Simulation summary

Task: estimate the r²SCAN result for Ba2Ni4Ga3Si [P-4m2].
Answer: permittivity at 633 nm (ε1) -7.0 and permittivity at 633 nm (ε2) 12